Calculations on KNa2VO4 in #121 (at p = 2.5 GPa) with LDA+U (remark: without LO-TO splitting) yield a highest zone-center phonon of 842 cm-1.
Calculations on Ca2Cu2AsSb in P-6m2 (+1.2% biaxial strain in the (10-10) plane) with PBEsol yield a volume of 21.3 Å³/atom.
With r2SCAN, we obtain for HfTaGaC in #164 (+0.5% biaxial strain parallel to (11-20)) a lowest optical phonon at the zone centre (negative if imaginary) of 57.60 cm⁻¹.
Calculations on Sc3Zr in #123 with PET-OMAD-S (machine-learned potential) yield a formation energy of 0.02 eV/atom.